Within PBE0-D3(BJ)//ωB97X-D3(BJ), the gas-phase exchange reaction of platinum acetylacetonate, Pt(acac)2, with AlH3 yielding PtH(acac) and AlH2(acac) (acac: acetylacetonate) (remark: not checked against measurements; a far lower saddle may exist) is found to have a ΔH‡(298 K) relative to separated reactants on the singlet surface of -23.7 kJ/mol.
the gas-phase reaction Ti(N(CH3)2)4 → Ti(CH3NCH2)(N(CH3)2)2 + HN(CH3)2 was studied in PBE0-D3(BJ) (remark: the same calculation in ωB97M-V missed its lab check on main-group barriers; the saddle lies below the separated products), where its Eyring activation enthalpy at 298 K (single step) equals 136.7 kJ/mol and its ΔS‡ at 298 K and 1 bar for one step equals -7 J/(mol K).
Within ωB97M-V//ωB97X-D3(BJ), the gas-phase conversion of IrF6 to Ir(NH2NH)F5 via protonolysis by N2H4 with release of HF (remark: this method missed its lab check on activation energies; strong spin-orbit coupling is left out) is found to have a quartet-path enthalpy barrier at 298 K measured from the separated reactants of -60.8 kJ/mol.
Within ωB97M(2)//PBE0-D3(BJ), the gas-phase reaction ZrEt4 + H2O → ZrEt3(OH) + C2H6 (remark: not checked against measurements; the reactants first form a complex; the barrier from the reactants' complex may be much higher) is found to have a single-step enthalpy barrier at 298 K from separated reactants of -25.2 kJ/mol.
the gas-phase reaction Al(CH3)I2 → AlI + CH3I was studied in r2SCAN+rVV10//PBE0-D3(BJ) (remark: the same calculation in ωB97M-V missed its lab check on main-group barriers), where its Eyring activation enthalpy at 298 K (single step) equals 365.4 kJ/mol.
the gas-phase reaction Si(tBu)Cl3 → SiHCl3 + Me2C=CH2 was studied in ωB97M(2)//PBE0-D3(BJ) (remark: not checked against measurements), where its one-step enthalpy of the transition state relative to the reactants at 298 K equals 346.9 kJ/mol.
the gas-phase reaction Hf(NMe2)4 + H2O → Hf(NMe2)3(OH) + HNMe2 was studied in ωB97M(2)//PBE0-D3(BJ) (remark: not checked against measurements; the reactants first form a complex; the barrier from the reactants' complex may be much higher), where its single-step enthalpy barrier at 298 K from separated reactants equals -25.9 kJ/mol.
Within r2SCAN-D4//PBE0-D3(BJ), the gas-phase reaction P(NiPr2)3 → PH(NiPr2)2 + iPrN=CMe2 (remark: not checked against measurements) is found to have a one-step enthalpy of the transition state relative to the reactants at 298 K of 294.7 kJ/mol.
the gas-phase reaction SiMe3(NEtMe) → SiHMe3 + MeN=CHMe was studied in ωB97M-V//PBE0-D3(BJ) (remark: not checked against measurements), where its one-step enthalpy of the transition state relative to the reactants at 298 K equals 323.1 kJ/mol, its G_TS − G_reactants at 298 K and 1 bar, single step equals 324 kJ/mol, its G_TS − G_reactants at 500 K and 1 bar, single step equals 324 kJ/mol and its G_TS − G_reactants at 700 K and 1 bar, single step equals 325 kJ/mol.
the gas-phase reaction Rh(MeCp)(chd) + NH3 → Rh(NH2)(chd) + MeCpH (chd: 1,3-cyclohexadiene) was studied in CCSD(T)//PBE0-D3(BJ) (remark: not checked against measurements; the saddle lies below the separated products; the barrier from the reactants' complex may be much higher), where its single-step enthalpy barrier at 298 K from separated reactants equals 168.7 kJ/mol.
the gas-phase silylation Pt(MeCp)(CH3)3 + Si2H6 → Pt(MeCp)(SiH3)(CH3)2 + SiH3CH3 was studied in ωB97M-V//ωB97X-D3(BJ) (remark: not checked against measurements; part of the path wasn't followed, so the barrier may be higher; a far lower saddle may exist), where its ΔH‡(298 K) relative to separated reactants on the singlet surface equals 146.3 kJ/mol.
Within ωB97M-V//PBE0-D3(BJ), the gas-phase reaction Zr(NHiPr)(NMe2)3 → Zr(NH2)(NMe2)3 + propene (remark: not checked against measurements) is found to have a one-step enthalpy of the transition state relative to the reactants at 298 K of 281.0 kJ/mol, a G_TS − G_reactants at 298 K and 1 bar, single step of 284 kJ/mol, a G_TS − G_reactants at 500 K and 1 bar, single step of 285 kJ/mol and a G_TS − G_reactants at 700 K and 1 bar, single step of 286 kJ/mol.
the gas-phase reaction TaCl5 + HF → TaFCl4 + HCl was studied in ωB97M(2)//PBE0-D3(BJ) (remark: not checked against measurements; the reactants first form a complex; the barrier from the reactants' complex may be much higher), where its single-step enthalpy barrier at 298 K from separated reactants equals -2.9 kJ/mol.
the gas-phase reaction MoHCl3(NCMe)2 → MoCl2(NCMe)2 + HCl (NCMe: acetonitrile) was studied in PBE0-D3(BJ) (remark: not checked against measurements; the products need a change of spin), where its one-step enthalpy of the transition state relative to the reactants at 298 K equals 126.4 kJ/mol and its Δ‡S (one step, 298 K, 1 bar) equals 21 J/(mol K).
the gas-phase ligand exchange Al(CH3CH(CH3)O)(CH3)2 + SiH2Cl2 → Al(CH3CH(CH3)O)(CH3)Cl + SiH2ClCH3 was studied in ωB97M-V//ωB97X-D3(BJ) (remark: not checked against measurements), where its ΔH‡(298 K) relative to separated reactants on the singlet surface equals 64.8 kJ/mol.
the gas-phase protolysis MoO2F2 + N2H4 → MoO2(NH2NH)F + HF was studied in r2SCAN-D4//ωB97X-D3(BJ) (remark: the same calculation in ωB97M-V missed its lab check on activation energies; the saddle lies below the separated products), where its ΔH‡(298 K) relative to separated reactants on the singlet surface equals -4.8 kJ/mol.